{"compound": "Ta6In3C4", "space_group": "#187", "method": "PBEsol", "magnetization M [Bohr magnetons per atom]": 0.00}
{"compound": "V3Re3OsGe", "space_group": "#166", "method": "r2SCAN", "ΔEf [eV/atom]": -0.25}
{"compound": "Cu2NiSi", "space_group": "#129", "method": "r2SCAN", "calculated band gap [eV]": 0.00}
{"compound": "LiMnO4", "space_group": "Cmcm", "method": "HSE06", "calculated Eg (direct) [eV]": 2.70}
{"compound": "zinc tin diphosphide (ZnSnP2)", "space_group": "#157", "system": "(10-10)-oriented surface", "method": "r2SCAN+rVV10", "surface energy per unit area [J/m²]": 0.72}
{"compound": "GaSnTaO6", "space_group": "#102", "method": "r2SCAN", "remark": "no self-trapped carrier was found", "stabilization energy due to electron self-trapping [eV]": 0.00}
{"compound": "Hf4N3", "space_group": "#160", "method": "r2SCAN", "ΔEf [eV/atom]": -1.64}
{"compound": "Cs3SbO4", "space_group": "#62", "system": "neutral v_{O}", "method": "r2SCAN+rVV10", "net moment change per monovacancy (ΔM_vac) [μ_B]": 0.00}
{"compound": "BaSr11Fe8O24", "space_group": "C2/m", "system": "interstitial O", "method": "r2SCAN+U", "remark": "may include the filling of a band", "binding energy of an extra oxygen atom to the host lattice [eV]": 0.45}
{"compound": "HfReN3", "space_group": "#63", "method": "r2SCAN", "density ρ [g/cm^3]": 13.03, "decomposition energy ΔEd (compound minus competing phases) [meV/atom]": 108, "cohesive energy per atom [eV/atom]": 6.45, "density of states at the Fermi level [per eV per atom]": 0.42}
{"compound": "Nb4V3Cr3Si2", "space_group": "#187", "method": "r2SCAN", "ΔEf [eV/atom]": -0.30}
{"compound": "WCo2Be", "space_group": "#225", "method": "r2SCAN", "maximum local magnetic moment [μ_B]": 1.10, "magnetization [T]": 0.51, "magnitude of the spin polarization at the Fermi level [%]": 100, "energy of the lowest non-ferromagnetic order relative to the ferromagnetic state [meV per magnetic atom]": 122}